Calculated properties

WC predicts that Sn$_3$PtSe$_7$S (space group Cm) (remark: doubtful: it includes the strain energy of another functional's geometry) has a mixing energy relative to Sn$_3$PtS$_8$ and Sn$_3$PtSe$_8$ in the R$\bar{3}$m structure of 2.194 meV per atom. GGA-PBE predicts that Sn3PtSe2S6 (space group R-3m) (remark: doubtful: it includes the strain energy of another functional's geometry) has a mixing energy relative to Sn$_3$PtS$_8$ and Sn$_3$PtSe$_8$ in the R$\bar{3}$m structure of 9.399 meV per atom.